Simulation summary

formula, space group, functional, interband ε2 (3 eV), interband ε2 (5 eV)
Pt3GeBi5, No. 157, r2SCAN+rVV10, 17, 6.6
BaMgAu4Sn2, R-3m, r2SCAN meta-GGA, 12, 4.1